Computed values

| crystal | space group | system | functional | remark | result |
|---|---|---|---|---|---|
| strontium peroxide (SrO$_{2}$) | Immm, orthorhombic | (100) face, 10.5 Å film | MACE-MPA-0 (machine-learned potential) | - | surface energy γ 0.76 J m-2 |
| Cs$_{2}$HfBrI$_{5}$ | I4mm, tetragonal | substitutional rubidium on the cesium site ($\mathrm{Rb_{Cs}}$), 1 in 8 | r2SCAN meta-GGA | - | ΔE$_{sub}$ 0.30 eV |
| Sc$_{4}$InGeC$_{2}$ | P$\bar{6}$m2, hexagonal | neutral germanium interstitial ($\mathrm{Ge_{i}}$), 32-atom cell | SCAN+rVV10 | - | near-Fermi-level density of states (DOS, window half-width ≈ 0.4 eV) 0.320 states/eV per atom |
| In$_{4}$Al$_{3}$GaS$_{6}$Se$_{2}$ | - | two-dimensional structure | DFT-LDA | doubtful: it includes the strain energy of another functional's geometry | ΔE$_{f}$ -0.67 eV atom⁻¹ |
| RbCaH3 | Pm-3m | Y substituting for Ca, 25% Y | HSE06 hybrid DFT | - | calculated maximum gap around the Fermi energy 3.797 eV; calculated E$_{gap}$ (HOMO-LUMO) 0.000 eV |
| TlHgCl3 | Pnma | - | r2SCAN meta-GGA | - | ΔE$_{f}$ -0.98 eV atom⁻¹ |
| Nb$_{3}$MoCo$_{4}$Si$_{4}$ | Pm, monoclinic | - | r2SCAN meta-GGA | - | mean atomic volume 13.0 Å3/atom |
| NaHgPS4 | I-4 | - | DFT-LDA | doubtful: it includes the strain energy of another functional's geometry | ΔE$_{f}$ -0.54 eV atom⁻¹ |
| Co$_{2}$AlSi$_{2}$ | P$\bar{3}$m1, trigonal | substitutional tin on the silicon site ($\mathrm{Sn_{Si}}$), 1 in 18 | DFT-LDA | - | near-Fermi-level density of states (DOS, window half-width ≈ 0.4 eV) 0.338 states/eV per atom |
| SrPdAuSn$_{2}$ | Cmme, orthorhombic | substitutional bismuth on the tin site ($\mathrm{Bi_{Sn}}$) (4-fold site), 1 in 12 | DFT (PBEsol) | - | near-Fermi-level density of states (DOS, window half-width ≈ 0.4 eV) 0.436 states/eV per atom |
| Ni$_{2}$ZnAl$_{2}$ | P4/mbm, tetragonal | - | PET-OMat-S (machine-learned potential) | - | ΔE$_{f}$ -0.44 eV atom⁻¹ |
| platinum(II) sulfide (PtS) | P4$_{2}$/mmc, tetragonal | substitutional nitrogen on the sulfur site ($\mathrm{N_{S}}$), under +1.5% of biaxial strain in the (001) plane, 1 in 16 | DFT (PBEsol) | - | ΔE$_{sub}$ 3.16 eV |
| Sc5Ir4Pd | P4/mmm | (110) surface, 8.9 Å film | BEEF-vdW | doubtful: it includes the strain energy of another functional's geometry | surface energy γ 1.74 J m-2 |
| Zr$_{6}$Al$_{2}$P | P$\bar{6}$2m, hexagonal | neutral vacancy on the zirconium sublattice ($\mathrm{V_{Zr}}$) (11-fold site), 27-atom cell | HSE06 hybrid DFT | - | near-Fermi-level density of states (DOS, window half-width ≈ 0.4 eV) 0.629 states/eV per atom |
| PbHfO3 | R-3c | - | r2SCAN meta-GGA | - | ΔE$_{f}$ -2.85 eV atom⁻¹ |
| Cs$_{3}$MnO$_{3}$ | P1, triclinic | substitutional strontium on the cesium site ($\mathrm{Sr_{Cs}}$) (5-fold site), 1 in 12 | HISS | - | calculated maximum gap around the Fermi energy 2.429 eV; calculated E$_{gap}$ (HOMO-LUMO) 1.104 eV; net spin magnetic moment per cell 1 Bohr magnetons; largest atomic spin magnetic moment 3.376 Bohr magnetons |
| zirconium tetrafluoride (ZrF$_{4}$) | P2$_{1}$/c, monoclinic | (001) face, 7.7 Å film | WC | - | CBM depth below vacuum 4.91 eV |
| RhAsTe | P213 | (001) surface, 12.3 Å film | vdW-DF-cx | doubtful: it includes the strain energy of another functional's geometry | surface energy γ 1.24 J m-2 |
| Ca$_{2}$Rh$_{3}$NiGa$_{4}$ | P$\bar{4}$m2, tetragonal | neutral rhodium antisite on the gallium site ($\mathrm{Rh_{Ga}}$) (site 3 of 3), 30-atom cell, from the pure elements | PET-MAD-S 1.6 (machine-learned potential) | - | formation energy E$_{f}$ 1.82 eV |
| Ge2Si3 | I-4m2 | neutral Ge interstitial, 50-atom cell | r2SCAN meta-GGA | - | largest atomic shift in the host crystal 0.176 Å |
| Ca$_{8}$AuBi$_{5}$ | I$\bar{4}$, tetragonal | neutral bismuth antisite on the calcium site ($\mathrm{Bi_{Ca}}$) (site 2 of 2), 28-atom cell | r2SCAN meta-GGA | - | net spin magnetic moment per cell 1 Bohr magnetons; largest atomic spin magnetic moment 0.136 Bohr magnetons |
| Cu$_{2}$TeSe$_{3}$ | Cc, monoclinic | substitutional arsenic on the selenium site ($\mathrm{As_{Se}}$) (site 2 of 3), 1 in 18 | r2SCAN meta-GGA | - | a-axis lattice constant 6.785 Å; cell length b 11.49 Å; unit-cell parameter c 7.606 Å; average distance from the dopant site to its 4 nearest neighbors 2.435 Å; volume change per atom -0.265 % |
| BaSrGe$_{3}$ | C2/c, monoclinic | - | r2SCAN meta-GGA | - | near-Fermi-level density of states (DOS, window half-width ≈ 0.4 eV) 0.454 states/eV per atom |
| Mg$_{4}$NbPd$_{5}$ | P4/mmm, tetragonal | - | r2SCAN meta-GGA | - | near-Fermi-level density of states (DOS, window half-width ≈ 0.2 eV) 0.391 states/eV per atom |